Computed values

compound, case, functional, remark, result
"unpassivated θ-TaN(0001), Ta-terminated", "ordered monolayer of the phosphonic acid C6H7O3P (R-PO(OH)2 → RPO3H* + ½ H2, R = phenyl), 4.48 molecules per nm², 2 per cell", optB88-vdW on rev-vdW-DF2 geometries, "this kind of calculation missed its lab check; such changes were mostly too negative; noisy by about 0.05 eV; a packing with broken molecules is lower, so the layer may not last", work function shift ΔΦ on coating -3.23 eV
gas-phase reaction Mo(cyclo[CH2CHCHCHCHCHCH])(CO)2 + Si(OH)(CH3)(OSiH3)2 → MoH(cyclo[CH2CHCHCHCHCHCH])(OSi(CH3)(OSiH3)2)(CO)2, second reactant: a molecular model of a silanol beside a methyl; surface modeled: a low-k organosilicate, transition-state theory with Eckart tunneling on ωB97M-V//ωB97X-D3(BJ), not checked against measurements, "log10 k at 100 °C (high-pressure limit, k in cm³ molecule⁻¹ s⁻¹) -16.7; log10 k at 200 °C (high-pressure limit, k in cm³ molecule⁻¹ s⁻¹) -16.8; log10 k at 300 °C (high-pressure limit, k in cm³ molecule⁻¹ s⁻¹) -16.8; log10 k at 400 °C (high-pressure limit, k in cm³ molecule⁻¹ s⁻¹) -16.8"
gaseous SiCpF2, name: (cyclopentadienyl)difluorosilicon, binary-encounter-Bethe (BEB) theory on Hartree-Fock orbitals with an ωB97M-V threshold, this method missed its lab check, maximum total ionisation cross section by electron impact 14.7 Å²
"non-crystalline Si2N2O with functional groups at areal densities of 1.7 nm⁻² (NH2), 3.4 nm⁻² (OH) and 3.4 nm⁻² (NH)", "etch step (*N)(*O)2Si(NH2) + HF(g) → (*O)2SiF(NH2) + *NH (HF breaking the Si-N back bond), at the Si that starts bonded to O at 1.63, O at 1.64, N at 1.71 and N at 1.72 Å, whose 1.72 Å bond breaks, 1.18 nm² cell", RPBE//r2SCAN+rVV10, "not checked against measurements; one patch of a glass that a learned potential made; one site of one small amorphous model; the surface is metastable, as it has a lower form", initial-state adsorption energy Ead (negative for binding) -0.61 eV